Formula & Symmetry & System & Theory & Remark & Calculated band gap [eV] \\
\hline
Sr$_2$MgAg(110) & P4/mmm, tetragonal & thickness t = 11.1 Å & HSE03+SOC & - & 0.00 \\
Zr2Co2Cu & P4/mbm & - & hybrid DFT (HSE06) & - & 0.00 \\
ScGa$_2$CrO$_6$ & R3, rhombohedral & - & B3PW91 & - & 4.73 \\
TaNiGe & Pnma & (100) surface, 12.4 Å film & hybrid DFT (HSE06) & - & 0.00 \\
Cs2TeI4 & I4/mmm & (101) surface, 12.9 Å film & DFT (PBEsol) & - & 1.58 \\
SrRhCoAs$_2$ & I$\bar{4}$m2, tetragonal & - & HSE12 & - & 0.00 \\
Ca$_2$AgAu$_3$Ge$_2$S$_4$Se$_4$ & P2, monoclinic & - & PBEsol0 & - & 2.64 \\
AgCu$_3$(11$\bar{2}$0) & R$\bar{3}$m, rhombohedral & thickness t = 5.3 Å & DFT (r2SCAN) & - & 0.00 \\
Sr3Cu2Sn4 & C2/m & (001) surface, 9.1 Å film & DFT (PBEsol) & - & 0.00 \\
Tl4NiPtBr8 & I4/mmm & - & DFT (r2SCAN) & - & 0.79 \\
Rb$_2$RhF$_6$(11$\bar{2}$0) & P$\bar{3}$m1, trigonal & thickness t = 5.9 Å & DFT (PBEsol) & doubtful: the gap is so narrow that the bands may be crossed or inverted & 0.03 \\
Fe$_7$Ni$_2$ & - & (0001) film, ~7 Å slab cut parallel to {111} of the cubic parent structure, with Co occupying the outermost Fe sites & DFT (LDA) & - & 0.00 \\